Computed values

Compound, Space group, Case, Method, Result
LaCoCuAl5, "Imm2, #44", -, r2SCAN meta-GGA, wavelength (dip in reflectance) 750 nm; reflectance (dip in reflectance) 52 %
TiPt9In2, P4/mmm, -, r2SCAN meta-GGA, energy of formation -0.63 eV per atom
ScHf2N3, "P-3m1, #164", -, r2SCAN meta-GGA, "electrons per atom (filled shells, Sc 3d) 1.5; band centre from the Fermi level (filled shells, Sc 3d) -4.20 eV; electrons per atom (filled shells, Hf 5d) 2.3; band centre from the Fermi level (filled shells, Hf 5d) -4.82 eV; electrons per atom (filled shells, N 2p) 4.2; band centre from the Fermi level (filled shells, N 2p) -5.38 eV"
CaB3O5(OH), "Pna2_1, #33", -, r2SCAN meta-GGA, bulk modulus 105 GPa
dititanium trisulfide, "P-31c, #163", -, r2SCAN meta-GGA, energy of formation -1.62 eV per atom
BaPtBr4, I-4m2, -, r2SCAN+rVV10, mean Bader charge (Ba) 1.57 e; mean Bader charge (Pt) 0.31 e; mean Bader charge (Br) -0.47 e
C12H22Se2Si2, "P-1, #2", -, HSE06 hybrid DFT, calculated band gap 4.51 eV
orthorhombic perovskite barium cerium oxide, "Pnma, #62", -, r2SCAN meta-GGA, hole mass (along a) 1.5 m_e; hole mass (along c) 2.1 m_e; hole mass (along b) 2.6 m_e
C36H24N6O8S4Zn2, "P-1, #2", -, r2SCAN + spin-orbit coupling, valence spin splitting 0.00 meV; valence spin splitting coefficient α 0.00 eV Å; conduction spin splitting 0.00 meV; conduction spin splitting coefficient α 0.00 eV Å
KGdBeF6, "P2_1/m, #11", -, r2SCAN meta-GGA, distance to the next conduction band of its spin 0.00 eV; distance to the conduction bottom of the other spin 1.35 eV; hole mass 13 m_e; hole density of states mass 7.5 m_e; effective density of valence states at 300 K 5.2e+20 per cm³; distance to the next valence band of its spin 0.00 eV
Zr4SnC3, "P6_3/mmc, #194", 119Sn Mössbauer effect, r2SCAN meta-GGA, isomer shift against CaSnO3 or SnO2 (Sn) 2.07 mm/s; quadrupole splitting (Sn) 2.57 mm/s; field gradient Vzz (Sn) -31.0 ×10²¹ V/m²; field gradient's asymmetry (Sn) 0.00
ZnVF6, "P-1, #2", -, r2SCAN+U, energy above hull 0.0 meV/atom; density 3.88 g/cm³
K2YP2S7, "C2, #5", -, r2SCAN+rVV10, nearest neighbours (P–S) 1.99 Å; nearest neighbours (Y–S) 2.79 Å; nearest neighbours (K–S) 3.17 Å
Y3PtGe3, C2/m, -, r2SCAN meta-GGA, states at the Fermi level per eV per atom of its element (Y 4d) 0.70; states at the Fermi level per eV per atom of its element (Pt 5d) 0.25; states at the Fermi level per eV per atom of its element (Ge 4s) 0.016; states at the Fermi level per eV per atom of its element (Ge 4p) 0.27
LaPd5Ge2, "Immm, #71", -, r2SCAN meta-GGA, plasma frequency 3.34 eV; rms Fermi velocity 4.56 ×10⁵ m/s; resistivity times mean free path 21.3 ×10⁻¹⁶ Ω m²; lowest plasma frequency 3.00 eV; highest plasma frequency 3.60 eV; resistivity times mean free path along best axis 19.2 ×10⁻¹⁶ Ω m²
RhPdCuGe, "F-43m, #216", -, r2SCAN meta-GGA, absorption of a small sphere in water (400 to 700 nm) 21 μm²/μm³; absorption of a small sphere in water (700 to 1350 nm) 7.2 μm²/μm³